Relaxed structures from a DFT study of Se on Si's site at the intrinsic stacking fault on (111) in SiC (F-43m)

They can include metastable forms, forms that only their symmetry keeps from distorting, and reference structures, such as a clean host or a free molecule. Many lattices were held, and may come from another functional. Learned potentials proposed many of the starting structures, and made any amorphous part.

A periodic cell with the fault and a point defect at one site (132 C, 1 Se and 131 Si atoms), relaxed in r2SCAN:
264
Lattice="9.2362 -5.3325 0 0 10.6651 0 0 0 27.6685" pbc="T T T"
C 7.691 -2.667 1.874
C 3.067 -0.054 1.858
C 6.156 -0.004 1.877
C 9.232 -0.007 1.874
C 1.486 2.683 1.858
C 4.666 2.694 1.866
C 7.695 2.663 1.875
C 3.075 5.333 1.877
C 6.154 5.332 1.875
C 9.226 5.326 1.875
C 1.536 7.994 1.874
C 4.61 7.998 1.874
Si 9.189 -3.583 2.522
Si 4.654 -0.914 2.523
Si 7.7 -0.895 2.512
Se 3.076 1.775 2.503
Si 6.199 1.753 2.525
Si 9.234 1.774 2.51
Si 7.686 4.438 2.511
Si 1.535 4.487 2.523
Si 4.618 4.492 2.525
Si 3.075 7.115 2.512
Si 6.153 7.11 2.51
Si 1.492 9.749 2.522
C 6.157 -3.554 4.392
C 9.234 -3.556 4.393
C 4.619 -0.891 4.394
C 7.699 -0.89 4.393
C 3.083 1.78 4.441
C 6.163 1.778 4.396
C 1.539 4.445 4.394
C 4.621 4.448 4.396
C 7.696 4.443 4.392
C 0.001 7.109 4.392
C 3.079 7.112 4.393
C 1.538 9.774 4.393
Si 6.166 -1.782 5.027
Si 9.234 -1.776 5.027
Si 1.501 0.866 5.037
Si 4.662 0.866 5.04
Si 7.707 0.885 5.028
Si 3.081 3.604 5.04
Si 6.163 3.558 5.028
Si 9.23 3.55 5.027
Si 1.54 6.23 5.027
Si 4.62 6.232 5.028
Si 7.69 6.218 5.027
Si 3.079 8.884 5.027
C 7.7 -4.442 6.907
C 3.082 -1.775 6.907
C 6.161 -1.776 6.907
C 1.547 0.893 6.906
C 4.62 0.892 6.908
C 7.701 0.89 6.908
C 0.004 3.557 6.906
C 3.083 3.555 6.908
C 6.161 3.557 6.907
C 1.543 6.223 6.907
C 4.622 6.224 6.908
C 0.004 8.889 6.907
Si 4.622 -2.664 7.537
Si 7.701 -2.665 7.537
Si 0 0 7.536
Si 3.083 -0.002 7.537
Si 6.166 -0.001 7.538
Si 1.54 2.671 7.537
Si 4.626 2.67 7.538
Si 7.701 2.668 7.537
Si 0.004 5.335 7.537
Si 3.083 5.34 7.538
Si 6.161 5.335 7.537
Si 1.543 8.001 7.537
C 4.623 -2.664 9.42
C 7.702 -2.664 9.42
C 0.006 0.003 9.419
C 3.084 0.003 9.419
C 6.162 0.003 9.42
C 1.545 2.669 9.419
C 4.623 2.669 9.419
C 7.702 2.669 9.42
C 0.005 5.335 9.42
C 3.084 5.334 9.42
C 6.163 5.335 9.42
C 1.545 8.001 9.42
Si 6.163 -3.553 10.047
Si 1.545 -0.887 10.047
Si 4.623 -0.887 10.047
Si 7.702 -0.887 10.047
Si 0.005 1.78 10.047
Si 3.084 1.78 10.046
Si 6.163 1.78 10.047
Si 1.544 4.447 10.047
Si 4.624 4.446 10.047
Si 7.702 4.446 10.046
Si 0.005 7.112 10.047
Si 3.084 7.113 10.047
C 6.162 -3.553 11.932
C 1.545 -0.886 11.931
C 4.623 -0.886 11.932
C 7.702 -0.886 11.932
C 0.005 1.78 11.931
C 3.084 1.78 11.931
C 6.162 1.78 11.932
C 1.544 4.446 11.932
C 4.623 4.446 11.932
C 7.702 4.446 11.931
C 0.005 7.112 11.932
C 3.084 7.112 11.932
Si 7.701 -4.441 12.563
Si 3.083 -1.776 12.563
Si 6.162 -1.775 12.563
Si 1.544 0.891 12.563
Si 4.623 0.891 12.563
Si 7.701 0.891 12.563
Si 0.004 3.557 12.563
Si 3.083 3.557 12.563
Si 6.162 3.557 12.563
Si 1.544 6.223 12.563
Si 4.623 6.223 12.563
Si 0.005 8.89 12.563
C 7.7 -4.443 14.454
C 3.082 -1.776 14.454
C 6.16 -1.776 14.454
C 1.542 0.89 14.454
C 4.621 0.89 14.454
C 7.7 0.89 14.454
C 0.003 3.556 14.454
C 3.082 3.556 14.454
C 6.16 3.556 14.454
C 1.542 6.222 14.454
C 4.621 6.222 14.454
C 0.003 8.889 14.454
Si 6.16 -3.554 15.084
Si 1.542 -0.888 15.084
Si 4.62 -0.888 15.084
Si 7.699 -0.888 15.084
Si 0.002 1.778 15.084
Si 3.081 1.778 15.084
Si 6.16 1.778 15.084
Si 1.542 4.445 15.084
Si 4.62 4.445 15.084
Si 7.699 4.445 15.084
Si 0.002 7.111 15.084
Si 3.081 7.111 15.084
C 6.157 -3.556 16.975
C 1.539 -0.889 16.975
C 4.618 -0.889 16.975
C 7.696 -0.889 16.975
C -0.001 1.777 16.975
C 3.078 1.777 16.975
C 6.157 1.777 16.975
C 1.539 4.443 16.975
C 4.618 4.443 16.975
C 7.696 4.443 16.975
C 0 7.109 16.975
C 3.078 7.109 16.975
Si 6.157 -1.778 17.601
Si 1.538 0.888 17.601
Si 4.617 0.888 17.601
Si 7.696 0.888 17.601
Si -0.001 3.554 17.601
Si 3.078 3.554 17.601
Si 6.157 3.554 17.601
Si 1.539 6.22 17.601
Si 4.617 6.22 17.601
Si 7.696 6.22 17.601
Si -0.001 8.887 17.601
Si 3.078 8.887 17.601
C 6.154 -1.78 19.487
C 9.232 -1.78 19.487
C 1.536 0.886 19.487
C 4.615 0.886 19.487
C 7.693 0.886 19.487
C 3.075 3.552 19.487
C 6.154 3.552 19.487
C 9.233 3.553 19.487
C 1.536 6.219 19.487
C 4.615 6.219 19.487
C 7.693 6.219 19.487
C 3.075 8.885 19.487
Si 7.693 -2.669 20.114
Si 3.075 -0.003 20.114
Si 6.154 -0.003 20.114
Si 9.232 -0.003 20.114
Si 1.535 2.664 20.114
Si 4.614 2.664 20.114
Si 7.693 2.664 20.114
Si 3.075 5.33 20.114
Si 6.154 5.33 20.114
Si 9.232 5.33 20.114
Si 1.536 7.996 20.114
Si 4.614 7.996 20.114
C 7.69 -2.67 22.002
C 3.073 -0.004 22.001
C 6.151 -0.004 22.002
C 9.23 -0.004 22.002
C 1.533 2.662 22.001
C 4.612 2.662 22.002
C 7.691 2.662 22.002
C 3.073 5.329 22.002
C 6.151 5.329 22.002
C 9.23 5.328 22.002
C 1.533 7.995 22.002
C 4.612 7.995 22.002
Si 9.229 -3.559 22.626
Si 4.612 -0.893 22.626
Si 7.691 -0.893 22.627
Si 3.072 1.773 22.624
Si 6.152 1.774 22.626
Si 9.23 1.773 22.628
Si 1.533 4.44 22.626
Si 4.612 4.44 22.626
Si 7.69 4.44 22.628
Si 3.072 7.106 22.627
Si 6.151 7.106 22.628
Si 1.533 9.772 22.626
C 9.228 -3.559 24.515
C 4.611 -0.894 24.516
C 7.689 -0.893 24.516
C 3.071 1.773 24.514
C 6.151 1.773 24.516
C 9.229 1.773 24.516
C 1.532 4.44 24.516
C 4.611 4.44 24.516
C 7.689 4.439 24.517
C 3.071 7.105 24.516
C 6.15 7.106 24.516
C 1.532 9.771 24.515
Si 6.151 -1.783 25.141
Si 9.228 -1.781 25.135
Si 1.53 0.883 25.13
Si 4.612 0.884 25.132
Si 7.691 0.884 25.141
Si 9.229 3.549 25.141
Si 3.072 3.552 25.132
Si 6.151 3.551 25.138
Si 1.532 6.218 25.141
Si 4.611 6.218 25.141
Si 7.688 6.217 25.141
Si 3.072 8.882 25.135
C 6.151 -1.781 27.031
C 9.227 -1.78 27.031
C 1.529 0.883 27.027
C 4.613 0.884 27.031
C 7.691 0.884 27.031
C 3.072 3.552 27.03
C 6.154 3.552 27.035
C 9.229 3.55 27.03
C 1.533 6.217 27.031
C 4.611 6.218 27.031
C 7.69 6.217 27.03
C 3.072 8.88 27.031
Si 3.07 -0.007 27.606
Si 1.529 2.662 27.606
Si 4.616 2.665 27.611
Si 7.688 -2.673 27.654
Si 6.158 -0.007 27.654
Si 9.232 -0.001 27.654
Si 7.694 2.66 27.655
Si 3.073 5.336 27.654
Si 6.151 5.333 27.655
Si 9.223 5.324 27.653
Si 1.53 7.994 27.654
Si 4.615 7.995 27.654

A periodic cell with the fault and a point defect at one site (132 C, 1 Se and 131 Si atoms), relaxed in r2SCAN:
264
Lattice="9.2362 -5.3325 0 0 10.6651 0 0 0 27.6685" pbc="T T T"
Si 4.621 -2.667 -0.001
Si 7.683 -2.624 0.022
Si 3.124 -0.009 0.022
Si 7.668 2.632 0.022
Si 1.555 2.709 0.022
Si 4.617 2.665 -0.001
Si 0.001 5.335 -0.001
Si 6.114 5.324 0.022
Si 1.57 7.965 0.022
C 4.621 -2.667 1.884
C 7.699 -2.662 1.891
C 3.082 -0.002 1.891
C 6.158 0 1.883
C 1.539 2.67 1.891
C 4.617 2.665 1.884
C 7.694 2.666 1.89
C 0.001 5.335 1.884
C 3.08 5.333 1.883
C 6.156 5.33 1.891
C 1.544 7.999 1.89
C 0.001 0 1.96
Si 6.161 -3.556 2.513
Si 1.528 -0.882 2.515
Si 4.62 -0.891 2.519
Si 7.7 -0.886 2.519
Si 0.001 1.764 2.515
Si 3.077 1.777 2.513
Si 6.155 1.778 2.519
Si 1.538 4.447 2.519
Si 4.618 4.441 2.519
Si 7.709 4.451 2.515
Si 0.001 7.113 2.513
Si 3.083 7.111 2.519
C 6.16 -3.556 4.398
C 1.548 -0.893 4.407
C 4.621 -0.89 4.401
C 7.698 -0.886 4.401
C 0.001 1.787 4.407
C 3.078 1.777 4.398
C 6.156 1.776 4.401
C 1.54 4.447 4.401
C 4.617 4.442 4.401
C 7.69 4.439 4.407
C 0.001 7.112 4.398
C 3.082 7.109 4.401
Si 7.701 -4.446 5.026
Si 3.081 -1.778 5.03
Si 6.16 -1.778 5.027
Si 1.537 0.887 5.027
Si 4.617 0.888 5.027
Si 7.697 0.891 5.027
Si 0.001 3.557 5.03
Si 3.078 3.554 5.027
Si 6.157 3.554 5.03
Si 1.54 6.223 5.027
Si 4.62 6.22 5.027
Si 0.001 8.891 5.027
C 7.697 -4.444 6.913
C 3.082 -1.779 6.916
C 6.159 -1.778 6.912
C 1.54 0.889 6.913
C 4.617 0.888 6.912
C 7.697 0.89 6.912
C 0 3.558 6.916
C 3.078 3.554 6.912
C 6.155 3.553 6.916
C 1.54 6.222 6.912
C 4.62 6.221 6.912
C 0 8.888 6.913
Si 4.62 -2.667 7.54
Si 7.698 -2.666 7.539
Si 0 0 7.538
Si 3.079 -0.001 7.539
Si 6.158 0 7.538
Si 1.539 2.666 7.539
Si 4.617 2.665 7.54
Si 7.697 2.667 7.539
Si 0 5.334 7.54
Si 3.079 5.332 7.538
Si 6.158 5.332 7.539
Si 1.54 7.999 7.539
C 4.619 -2.667 9.425
C 7.697 -2.666 9.425
C 0 0 9.424
C 3.079 0 9.425
C 6.158 0 9.423
C 1.539 2.666 9.425
C 4.617 2.665 9.425
C 7.697 2.666 9.425
C 0 5.334 9.425
C 3.079 5.332 9.423
C 6.158 5.332 9.425
C 1.54 7.999 9.425
Si 1.539 -0.889 10.05
Si 4.618 -0.889 10.049
Si 7.697 -0.889 10.049
Si 0 1.777 10.05
Si 6.157 1.777 10.049
Si 1.539 4.444 10.049
Si 4.618 4.443 10.049
Si 7.697 4.444 10.049
Si 3.079 7.11 10.049
Si 6.158 -3.555 10.05
Si 3.078 1.777 10.05
Si 0 7.111 10.05
C 6.158 -3.555 11.935
C 1.539 -0.889 11.935
C 4.618 -0.889 11.935
C 7.697 -0.889 11.935
C 0 1.777 11.935
C 3.079 1.777 11.935
C 6.158 1.777 11.935
C 1.54 4.444 11.935
C 4.618 4.444 11.935
C 7.697 4.444 11.935
C 0 7.11 11.935
C 3.079 7.11 11.935
Si 7.697 -4.444 12.565
Si 3.079 -1.778 12.565
Si 6.158 -1.778 12.565
Si 1.539 0.889 12.565
Si 4.618 0.889 12.565
Si 7.697 0.889 12.565
Si 0 3.555 12.565
Si 3.079 3.555 12.565
Si 6.158 3.555 12.565
Si 1.539 6.221 12.565
Si 4.618 6.221 12.565
Si 0 8.888 12.565
C 7.697 -4.444 14.455
C 3.079 -1.778 14.455
C 6.158 -1.777 14.455
C 1.54 0.889 14.455
C 4.618 0.889 14.455
C 7.697 0.889 14.455
C 0 3.555 14.455
C 3.079 3.555 14.455
C 6.158 3.555 14.455
C 1.539 6.221 14.455
C 4.618 6.221 14.455
C 0 8.888 14.455
Si 6.158 -3.555 15.085
Si 1.539 -0.889 15.084
Si 4.618 -0.889 15.084
Si 7.697 -0.889 15.084
Si 0 1.777 15.084
Si 3.079 1.777 15.085
Si 6.158 1.778 15.084
Si 1.54 4.444 15.084
Si 4.618 4.444 15.084
Si 7.697 4.444 15.084
Si 0 7.11 15.085
Si 3.079 7.11 15.084
C 6.158 -3.555 16.975
C 1.539 -0.889 16.974
C 4.618 -0.888 16.975
C 7.697 -0.889 16.974
C 0 1.777 16.974
C 3.079 1.778 16.975
C 6.158 1.778 16.974
C 1.54 4.444 16.975
C 4.619 4.444 16.974
C 7.697 4.444 16.974
C 0 7.11 16.975
C 3.079 7.11 16.974
Si 7.697 -4.444 17.6
Si 3.079 -1.777 17.599
Si 6.158 -1.777 17.6
Si 1.54 0.889 17.599
Si 4.619 0.889 17.6
Si 7.697 0.888 17.6
Si 0 3.554 17.599
Si 3.079 3.555 17.6
Si 6.158 3.555 17.599
Si 1.54 6.221 17.599
Si 4.618 6.221 17.599
Si 0 8.888 17.599
C 7.698 -4.444 19.485
C 3.078 -1.777 19.483
C 6.157 -1.777 19.485
C 1.54 0.889 19.485
C 4.62 0.889 19.485
C 7.697 0.888 19.485
C 0.001 3.554 19.483
C 3.08 3.556 19.485
C 6.159 3.556 19.483
C 1.54 6.22 19.485
C 4.618 6.222 19.485
C 0.001 8.888 19.485
Si 4.617 -2.665 20.11
Si 7.697 -2.666 20.11
Si 0.001 0 20.112
Si 3.08 0.001 20.11
Si 6.158 0 20.113
Si 1.541 2.666 20.11
Si 4.621 2.668 20.11
Si 7.698 2.665 20.11
Si 0.001 5.33 20.11
Si 3.079 5.333 20.113
Si 6.158 5.333 20.11
Si 1.54 7.998 20.11
C 4.614 -2.663 21.994
C 7.695 -2.666 21.996
C 0.001 0 22.002
C 3.081 0.003 21.995
C 6.158 0 22.002
C 1.543 2.667 21.996
C 4.624 2.669 21.995
C 7.699 2.664 21.996
C 0.001 5.327 21.995
C 3.08 5.333 22.001
C 6.157 5.335 21.996
C 1.539 7.997 21.995
Si 6.152 -3.551 22.616
Si 1.545 -0.892 22.619
Si 4.617 -0.888 22.625
Si 7.698 -0.89 22.626
Si 0.001 1.784 22.619
Si 3.086 1.782 22.616
Si 6.16 1.779 22.625
Si 1.54 4.442 22.626
Si 4.621 4.445 22.625
Si 7.692 4.441 22.619
Si 0.001 7.103 22.616
Si 3.078 7.111 22.625
C 6.148 -3.549 24.498
C 1.552 -0.895 24.507
C 4.619 -0.887 24.515
C 7.697 -0.889 24.515
C 0.001 1.792 24.507
C 3.09 1.784 24.498
C 6.16 1.777 24.515
C 1.541 4.443 24.515
C 4.619 4.445 24.515
C 7.686 4.437 24.507
C 0.001 7.099 24.498
C 3.078 7.11 24.515
Si 7.694 -4.441 25.102
Si 3.084 -1.78 25.139
Si 6.157 -1.775 25.138
Si 1.544 0.892 25.102
Si 4.621 0.889 25.138
Si 7.697 0.887 25.138
Si 0.001 3.56 25.139
Si 3.081 3.557 25.138
Si 6.154 3.553 25.139
Si 1.541 6.22 25.138
Si 4.617 6.222 25.138
Si 0.001 8.883 25.102
C 7.56 -4.364 27.004
C 3.076 -1.775 27.036
C 6.15 -1.77 27.029
C 4.63 0.892 27.029
C 7.696 0.878 27.029
C 1.678 0.969 27.004
C 0.001 3.551 27.037
C 3.088 3.563 27.029
C 6.162 3.557 27.036
C 1.543 6.21 27.029
C 4.608 6.225 27.029
C 0.001 8.728 27.004
Se 0.001 0 27.183
Si 6.158 0 27.662
Si 3.08 5.333 27.661

A periodic cell with the fault and a point defect at one site (132 C, 1 Se and 131 Si atoms), relaxed in r2SCAN:
264
Lattice="9.2362 -5.3325 0 0 10.6651 0 0 0 27.6685" pbc="T T T"
Si 7.669 2.646 0.001
Si 6.126 5.318 0.001
Se 8.86 5.114 0.147
C 4.622 -2.664 1.879
C 7.704 -2.665 1.877
C 3.09 0.003 1.878
C 6.161 0 1.88
C 1.547 2.674 1.878
C 4.622 2.669 1.878
C 7.702 2.656 1.887
C 0.005 5.334 1.879
C 3.08 5.335 1.88
C 6.152 5.342 1.887
C 1.544 8.004 1.877
C 0.031 0.018 2.043
Si 6.156 -3.551 2.512
Si 1.59 -0.896 2.535
Si 4.626 -0.888 2.505
Si 7.701 -0.88 2.51
Si 0.02 1.824 2.536
Si 3.081 1.779 2.507
Si 6.158 1.773 2.513
Si 1.544 4.449 2.505
Si 4.615 4.446 2.513
Si 7.67 4.428 2.523
Si 0.003 7.107 2.512
Si 3.088 7.109 2.51
C 6.161 -3.553 4.397
C 9.235 -3.548 4.411
C 4.62 -0.889 4.395
C 7.699 -0.886 4.395
C 3.079 1.778 4.395
C 6.156 1.778 4.398
C 1.54 4.445 4.395
C 4.618 4.442 4.398
C 7.689 4.439 4.411
C 0.004 7.111 4.397
C 3.082 7.11 4.395
C 1.546 9.771 4.411
Si 3.086 -1.782 5.031
Si 6.161 -1.776 5.024
Si 1.542 0.89 5.026
Si 4.618 0.889 5.024
Si 7.698 0.891 5.023
Si 0 3.563 5.032
Si 3.079 3.555 5.024
Si 6.153 3.552 5.033
Si 1.542 6.223 5.024
Si 4.621 6.221 5.023
Si 7.695 6.221 5.028
Si -0.001 8.885 5.028
C 7.698 -4.443 6.912
C 3.083 -1.778 6.914
C 6.16 -1.776 6.91
C 1.541 0.889 6.911
C 4.619 0.889 6.91
C 7.698 0.89 6.909
C 0.002 3.559 6.914
C 3.079 3.555 6.91
C 6.156 3.554 6.916
C 1.542 6.222 6.91
C 4.62 6.222 6.909
C 0.002 8.888 6.912
Si 4.622 -2.666 7.539
Si 7.698 -2.665 7.538
Si 0.001 0 7.538
Si 3.081 0 7.538
Si 6.159 0.001 7.536
Si 1.541 2.667 7.538
Si 4.618 2.666 7.539
Si 7.698 2.667 7.539
Si 0.002 5.335 7.539
Si 3.08 5.333 7.536
Si 6.159 5.332 7.538
Si 1.541 7.999 7.538
C 4.62 -2.666 9.423
C 7.698 -2.665 9.423
C 0.001 0.001 9.423
C 3.08 0 9.423
C 6.159 0.001 9.422
C 1.54 2.667 9.423
C 4.618 2.666 9.424
C 7.698 2.667 9.423
C 0.001 5.334 9.423
C 3.08 5.333 9.422
C 6.158 5.333 9.423
C 1.541 7.999 9.423
Si 6.159 -3.555 10.05
Si 1.541 -0.888 10.049
Si 4.62 -0.888 10.049
Si 7.698 -0.888 10.049
Si 0.001 1.778 10.049
Si 3.079 1.778 10.05
Si 6.158 1.778 10.049
Si 1.541 4.445 10.049
Si 4.619 4.444 10.049
Si 7.698 4.444 10.049
Si 0.001 7.111 10.05
Si 3.08 7.11 10.049
C 6.159 -3.554 11.934
C 1.541 -0.888 11.934
C 4.619 -0.888 11.934
C 7.698 -0.888 11.934
C 0.001 1.778 11.934
C 3.08 1.778 11.934
C 6.159 1.778 11.934
C 1.541 4.445 11.934
C 4.619 4.444 11.934
C 7.698 4.444 11.934
C 0.001 7.111 11.934
C 3.08 7.111 11.934
Si 7.698 -4.443 12.565
Si 3.08 -1.777 12.565
Si 6.159 -1.777 12.565
Si 1.54 0.889 12.565
Si 4.619 0.889 12.565
Si 7.698 0.889 12.565
Si 0.001 3.556 12.565
Si 3.08 3.556 12.565
Si 6.159 3.556 12.565
Si 1.541 6.222 12.565
Si 4.619 6.222 12.565
Si 0.001 8.888 12.565
C 7.698 -4.443 14.455
C 3.08 -1.777 14.454
C 6.158 -1.777 14.455
C 1.54 0.889 14.455
C 4.619 0.889 14.455
C 7.698 0.889 14.455
C 0.001 3.556 14.454
C 3.08 3.556 14.455
C 6.158 3.555 14.455
C 1.54 6.222 14.455
C 4.619 6.222 14.455
C 0.001 8.888 14.455
Si 6.158 -3.554 15.085
Si 1.54 -0.888 15.084
Si 4.619 -0.888 15.085
Si 7.698 -0.888 15.085
Si 0.001 1.778 15.084
Si 3.08 1.778 15.085
Si 6.158 1.778 15.084
Si 1.54 4.444 15.085
Si 4.619 4.444 15.085
Si 7.698 4.444 15.084
Si 0.001 7.111 15.085
Si 3.08 7.111 15.085
C 6.158 -3.554 16.975
C 1.54 -0.888 16.974
C 4.619 -0.888 16.975
C 7.698 -0.888 16.975
C 0.001 1.778 16.974
C 3.08 1.778 16.974
C 6.159 1.778 16.974
C 1.54 4.444 16.975
C 4.619 4.445 16.974
C 7.698 4.444 16.974
C 0.001 7.11 16.975
C 3.08 7.111 16.975
Si 7.698 -4.443 17.6
Si 3.079 -1.777 17.6
Si 6.158 -1.777 17.6
Si 1.541 0.889 17.6
Si 4.619 0.889 17.6
Si 7.698 0.889 17.6
Si 0.001 3.555 17.6
Si 3.08 3.556 17.6
Si 6.159 3.556 17.599
Si 1.54 6.222 17.6
Si 4.619 6.222 17.6
Si 0.001 8.888 17.6
C 7.698 -4.443 19.484
C 3.079 -1.776 19.484
C 6.159 -1.777 19.485
C 1.541 0.89 19.484
C 4.62 0.89 19.484
C 7.698 0.889 19.485
C 0.001 3.555 19.484
C 3.081 3.556 19.485
C 6.159 3.556 19.484
C 1.541 6.222 19.485
C 4.619 6.222 19.485
C 0.002 8.888 19.484
Si 4.618 -2.665 20.111
Si 7.698 -2.666 20.112
Si 0.002 0.001 20.11
Si 3.081 0.001 20.111
Si 6.159 0.001 20.113
Si 1.542 2.667 20.111
Si 4.62 2.667 20.112
Si 7.698 2.667 20.111
Si 0.002 5.331 20.111
Si 3.08 5.333 20.113
Si 6.159 5.333 20.111
Si 1.541 7.999 20.112
C 4.616 -2.663 21.996
C 7.698 -2.667 21.998
C 0.003 0.001 21.996
C 3.082 0.002 21.996
C 6.159 0 21.999
C 1.543 2.668 21.996
C 4.622 2.668 21.996
C 7.699 2.667 21.998
C 0.002 5.329 21.996
C 3.08 5.334 21.999
C 6.159 5.333 21.997
C 1.54 8 21.998
Si 6.153 -3.553 22.618
Si 1.544 -0.884 22.621
Si 4.619 -0.887 22.626
Si 7.698 -0.89 22.626
Si 0.007 1.779 22.621
Si 3.083 1.779 22.625
Si 6.159 1.778 22.626
Si 1.542 4.443 22.626
Si 4.619 4.445 22.626
Si 7.699 4.445 22.619
Si 0 7.104 22.618
Si 3.079 7.111 22.626
C 1.545 -0.885 24.507
C 4.618 -0.887 24.514
C 7.697 -0.891 24.513
C 0.006 1.78 24.507
C 3.083 1.78 24.506
C 6.16 1.777 24.512
C 9.234 1.765 24.503
C 1.541 4.442 24.514
C 4.619 4.445 24.512
C 7.702 4.446 24.514
C 3.077 7.111 24.513
C 6.146 7.114 24.503
Si 7.697 -4.424 25.09
Si 3.078 -1.777 25.142
Si 6.156 -1.776 25.14
Si 4.617 0.892 25.143
Si 7.693 0.884 25.142
Si 0.001 3.554 25.142
Si 3.081 3.552 25.143
Si 6.153 3.552 25.138
Si 1.54 6.219 25.14
Si 4.613 6.22 25.142
Si 0.017 8.877 25.09
Si 1.542 0.89 25.152
C 7.585 -4.347 26.961
C 3.086 -1.775 27.03
C 6.148 -1.771 27.03
C 1.589 0.917 27.009
C 4.623 0.888 27.032
C 7.69 0.873 27.031
C 0.006 3.559 27.03
C 3.081 3.56 27.032
C 6.151 3.551 27.02
C 1.54 6.209 27.03
C 4.602 6.223 27.031
C 0.028 8.741 26.961
Si 4.619 -2.665 27.661
Si 7.698 -2.613 27.658
Si 3.071 0.006 27.654
Si 6.15 0 27.66
Si 1.541 2.656 27.655
Si 4.612 2.662 27.653
Si 0.002 5.333 27.661
Si 3.075 5.325 27.66
Si 1.587 7.972 27.658
